First-principles data

InLa$_2$Pd$_2$ (P4/mbm)
functional: DFT-r2SCAN
formation enthalpy: -0.9 eV/atom

Cr$_2$C (dichromium carbide) (Pnnm)
functional: r²SCAN-L
remark: doubtful: it includes the strain energy of another functional's geometry
formation enthalpy: -0.1 eV/atom

GeInPt$_5$ (P4/mmm)
functional: r²SCAN+SOC
remark: doubtful: it includes the strain energy of another functional's geometry
formation enthalpy: -0.4 eV/atom

N$_4$WZr$_4$ (I4/m)
functional: DFT-r2SCAN
formation enthalpy: -1.6 eV/atom